Task: estimate the HSE06 result for the (010) surface of Cd4S3Se (C2/m) (7.7 Å film).
Answer: calculated energy band gap 1.07 eV

Task: estimate the LDA result for a neutral P vacancy defect (site 4 of 7) in In3Ga5P7As (Cm) (32-atom supercell, referenced to the pure elements) (remark: doubtful: it includes the strain energy of another functional's geometry).
Answer: ΔE_f 3.04 eV

Task: estimate the r2SCAN+SOC result for the (100) surface of Ga2AlN2P (Imm2) (10.2 Å film).
Answer: IP 5.64 eV

Task: estimate the HSE06 result for a Ge-for-In substitution in Cd2In3AlO8 (R-3m) (substituted fraction x = 1/6) (remark: doubtful: it includes the strain energy of another functional's geometry).
Answer: ΔE_sub 0.77 eV

Task: estimate the SevenNet-l3i5 (machine-learned potential) result for RbSc2F7 (Cmmm).
Answer: K_0 73 GPa

Q: What does LDA give for La2YScO6 (R3)?
A: The calculated largest energy gap near the Fermi level is 3.760 eV and the calculated HOMO-LUMO gap is 3.760 eV.

Q: What does GGA-PBEsol give for a Sr-for-Mn substitution in cubic perovskite CsMnCl3 (substituted fraction x = 1/8)?
A: The net spin magnetisation per cell is 5 Bohr magnetons and the largest atomic spin magnetic moment is 4.364 Bohr magnetons.

Task: estimate the r2SCAN+rVV10 result for a Nb-for-Ti substitution in NiAs-type TiSe (P63/mmc) (substituted fraction x = 1/18).
Answer: electronic density of states near the Fermi level (within about 0.4 eV) 0.638 states/eV per atom

Q: What does GGA-PBEsol give for a (11-20) slab of SrSn2As2 (R-3m) (4.2 Å slab) (remark: doubtful)?
A: The vacuum work function is 3.73 eV.

Task: estimate the GGA-PBEsol result for La5Zn4Al (P4/mmm).
Answer: enthalpy of formation -0.28 eV/atom

Q: What does r²SCAN give for a neutral S vacancy (site 3 of 5) in In2S5 (Cc) (28-atom cell)?
A: The mean outward displacement of first-shell atoms from the defect site is -1.400 Å and the largest displacement magnitude among host-lattice atoms is 1.420 Å.

Q: What does PET-OMAD-S (machine-learned potential) give for La2Pt2Mg (P4/mbm)?
A: The Voigt–Reuss–Hill shear modulus is 15.87 GPa, the VRH Young's modulus is 44.38 GPa, the elastic stiffness coefficient c11 is 77.55 GPa, the elastic stiffness coefficient c12 is 67.72 GPa, the elastic stiffness coefficient c13 is 66.27 GPa and the elastic stiffness coefficient c33 is 111.8 GPa.

Task: estimate the r²SCAN result for the neutral Ir self-interstitial in IrGe4 (C2/c) (supercell of 30 atoms) (remark: doubtful: the cells may differ in a second way, such as a distortion that only some of them made, so their differences needn't come from the stated change).
Answer: electronic density of states near the Fermi level (within about 0.4 eV) 0.217 states/eV per atom

Q: What does SOGGA give for Ba2UMnS2O4 (I4/mmm)?
A: The orientationally averaged effective hole mass (harmonic average) is 1.289 mₑ and the largest atomic spin magnetic moment is 4.255 Bohr magnetons.

Task: estimate the PET-OMat-S (machine-learned potential) result for the (10-10) surface of CsKNaP (P-3m1) (13.5 Å film).
Answer: surface formation energy 0.31 J/m^2

Task: estimate the r2SCAN+D3(BJ) result for ordered Sb2Se0.5Te2.5 (R3m).
Answer: unit cell dimension a 4.240 Å and lattice parameter c 60.94 Å

Q: What does EAM (force field) give for CoNi3Cu4 (R3m)?
A: The Voigt–Reuss–Hill shear modulus is 69.50 GPa, the VRH Young's modulus is 179.1 GPa, the elastic stiffness coefficient c11 is 261.5 GPa, the elastic stiffness coefficient c12 is 96.30 GPa, the elastic stiffness coefficient c13 is 71.39 GPa and the elastic stiffness coefficient c33 is 270.0 GPa.

Task: estimate the r²SCAN result for Li2Ba2SbBi (P-6m2).
Answer: unit cell dimension a 4.966 Å and lattice parameter c 9.233 Å

Task: estimate the LDA result for a (001) slab of NiAu2Zn2 (C2/m) (5.3 Å slab).
Answer: vacuum work function 4.70 eV

Q: What does HSE06 give for the (110) surface of Sr3YZn4 (P4/mmm) (7.9 Å film)?
A: The calculated energy band gap is 0.00 eV.

Q: What does r²SCAN give for Ag3GaBi3S8 (R-3m)?
A: The unit cell dimension a is 7.835 Å and the lattice parameter c is 18.89 Å.

Q: What does HSE06 give for a Ba-for-Cs substitution in CsTlIn2I4 (P2/m) (substituted fraction x = 1/4)?
A: The calculated HOMO-LUMO gap is 0.000 eV.

Q: What does PET-OMat-S (machine-learned potential) give for the (10-10) surface of Y4PdZn2Al (R-3m) (5.7 Å film)?
A: The surface formation energy is 1.06 J/m^2.

Task: estimate the rVV10 result for HfZr2Se2Te4 (P1).
Answer: electronic density of states near the Fermi level (within about 0.4 eV) 0.291 states/eV per atom